DFT results

Task: estimate the DD-r²SCAN result for Ca on Y's site in cubic Y2O3 (space group Ia-3) (on the Y site with 6 O neighbours at a mean 2.28 Å, net spin 2 μB at charge +1 and 1 μB at charge 0) (remark: the same atoms are lower as another defect; from an extrapolated curve; such values missed their lab check).
Answer: relaxation energy (charge +1, from the geometry of charge 0) 1.21 eV and Huang Rhys factor (charge +1, from the geometry of charge 0) 33

Task: estimate the r²SCAN+rVV10 result for rock-salt AlN co-doped with 2.08 at.% Li and 4.17 at.% Si (cation basis) (0 GPa, Al₄₅Si₂LiN₄₈ quasirandom supercell, single configuration).
Answer: mean Bader charge of Al 2.54 e, mean Bader charge of Li 0.88 e, mean Bader charge of Si 3.16 e and mean Bader charge of N -2.54 e

Task: estimate the DFT-HSE06 result for the vacancy–carbon complex (V_{O}–C_{O}) in low quartz (SiO₂) (spin state with total moment 2 μB for defect charge 0 and 1 μB for defect charge -1) (remark: the spin is unsure; such energies were too low in their lab check).
Answer: vertical emission energy if radiative (electron capture at charge 0) 2.27 eV, vertical photoionization energy (electron release from charge -1) 4.63 eV, vertical emission energy if radiative (hole capture at charge -1) 3.19 eV and vertical photoionization energy (hole release from charge 0) 5.55 eV

Task: estimate the LAK on r²SCAN geometries result for an O atom (bonded to 2 Ga and 1 Zn; 3.59 Å from the defect) at interstitial H (charge -1; as a hydroxyl; nearest metals Ga at 2.3 Å, Zn at 2.6 Å, Ga at 2.6 Å, In at 2.8 Å and Zn at 2.9 Å) in a-InGaZnO (In:Ga:Zn = 1:4:1) (remark: such values missed their lab check; a learned potential made the glass; metals trap two of the electrons, and in HSE06 such forms are almost never as stable as charge +1; includes a lasting rearrangement of the glass).
Answer: quadrupole coupling C_Q of ¹⁷O 4.29 MHz

Q: What does HSE06 ΔSCF on r²SCAN+rVV10 geometries give for a surface Cu atom (bonded to O, and to N of the adsorbate; 0.3 Å below the adsorbate-free surface's top heavy atom) beside reacted SiH2(NHtBu)2 (split into C8H21N2Si (on Cu and O) and OH (with O from the slab, with no bond to the surface)) on bare Cu2O(111) (coverage 0.81 per nm²) (remark: its lab check passed, but had no case like this; another termination may be more stable; the surface is metastable, as it has a lower form; includes a rearrangement of the slab; its calibration, in a metal, may not carry over; other products may be lower; less sure for a transition metal in a compound)?
A: The core-level Cu 2p3/2 binding energy (from the vacuum level of the adsorbate-free surface, calibrated to one measured line) is 937.79 eV.

Q: What does r²SCAN+rVV10 give for NH₂/NH-terminated β-Si₃N₄(101̄0) (4.5/4.5 per nm²) after swapping 4.5 NH₂ per nm² for F (simulation cell with a 1.32 nm² cross-section parallel to the surface)?
A: The highest occupied level of the slab's upper half (relative to vacuum) is -6.34 eV and the lowest unoccupied level of the slab's upper half (relative to vacuum) is -1.63 eV.

Q: What does HISS give for Mo on Ti's site in rutile TiO2 (space group P42/mnm) (net spin 2 μB at charge 0 and 3 μB at charge -1, in a metastable form at charge 0) (remark: the carrier changes its orbital on the way; depends on the cell's size; the host also self-traps holes; such barriers missed their lab check, and real ones can be far lower)?
A: The Marcus capture barrier (hole capture at charge -1) is 1.60 eV.

Q: What does DD-PBE0 on HSE06 geometries give for silver at the silicon position (Ag_{Si}) in beta-SiC (3C polytype, charge +1, spin 1, about C3v symmetry, nucleus: C with 3 Si at 1.85 to 1.88 Å and 1 Ag at 2.13 Å, with the most spin, mean of 3 alike)?
A: The isotropic ¹³C hyperfine coupling a is 17.0 MHz, the axial ¹³C hyperfine coupling b (A∥ = a + 2b) is 17.8 MHz and the net spin on the atom (in its Voronoi cell) is 0.390 electrons.

Task: estimate the rev-vdW-DF2 result for the band of the bend of IrH bonded to 9 Ir (the higher in wavenumber of 2 such; one mode per cell) at the reacting site before the step Me* + H* → CH4 (earlier: CH4 dissociates at a bond to H) on bare Ir(111) (1.0 nm² cell) (remark: such values missed their lab check in r2SCAN+rVV10).
Answer: harmonic wavenumber 446 cm-1

Task: estimate the DD-RSH-CAM result for niobium at the magnesium position (Nb_{Mg}) in ordered Mg₀.₂₅Zn₀.₇₅Se (space group P4̄3m) (ordered phase of the alloy).
Answer: highest stable charge 3 e and lowest stable charge 0.00 e

Q: What does transition-state theory on HSE06-D3(BJ)//r²SCAN+rVV10 give for the reaction O-H* + AlHMe2 → O-AlMe2* + H2 (first ligand exchange) on hydroxylated monoclinic HfO2(-111), with 2.3 terminal OH and 2.3 bridging OH per nm² (1.31 nm² cell) (remark: r2SCAN+rVV10 missed its lab check on barriers)?
A: The log10 of the rate constant of crossing the barrier in s⁻¹ (from the adsorbed state, 100 °C) is 1.7, the log10 of the rate constant of crossing the barrier in s⁻¹ (from the adsorbed state, 200 °C) is 4.3, the log10 of the rate constant of crossing the barrier in s⁻¹ (from the adsorbed state, 300 °C) is 5.9 and the log10 of the rate constant of crossing the barrier in s⁻¹ (from the adsorbed state, 400 °C) is 7.1.

Q: What does ωB97X-D3(BJ) give for the gas-phase reaction Cu(iPr-amd) + AlI₃ → CuI + Al(iPr-amd)I2 (iPr-amd: N,N'-diisopropylacetamidinate)?
A: The reaction entropy at 298 K and 1 bar is -24.2 J/(mol K) and the zero-point contribution to the reaction enthalpy is 5.0 kJ/mol.